| formula | case | functional | remark | result |
|---|---|---|---|---|
| clean monoclinic HfO₂(1̄11) surface | Cl atom (bonded to 2 Hf of the surface) of reacted SiH3Cl (split into SiH3 (on O) and Cl (on Hf)), adsorption density 0.76 nm⁻² | PBEsol ΔSCF on r2SCAN+rVV10 geometries | not checked against measurements; other products may be lower | Cl 2p3/2 BE shift (reference: Cl attached to Si in SiH₃Cl vapor) -2.81 eV |
| fluorinated ZnO(101̄0) (wurtzite) with F at 11.9 per nm² | Cl atom (in AlCl2; bonded to Al; Cl-Al 2.16 Å) of reacted AlCl3 (split into AlCl2 (on F and O) and Cl (on Zn)), adsorption density 0.75 nm⁻² | HSE06 ΔSCF on r2SCAN+rVV10 geometries | not checked against measurements; the surface is metastable, as it has a lower form; other products may be lower | Cl 2p3/2 BE shift (reference: Cl attached to Al in AlCl₃ vapor) -0.78 eV |
| Al₂O₃ (amorphous, 7.2 surface F per nm²) | Cl atom (bonded to Ta, and to Al of the surface; Cl-Ta 2.62 Å, Cl-surface Al 2.19 Å) of intact adsorbed TaCl5, adsorption density 0.90 nm⁻² | HSE06 ΔSCF on r2SCAN+rVV10 geometries | not checked against measurements; one small patch, and a learned potential made the glass; the surface is metastable, as it has a lower form; a bond of the surface opens | Cl 2p3/2 BE shift from the 5-atom average of Cl bonded to Ta in gas-phase TaCl₅ 0.10 eV |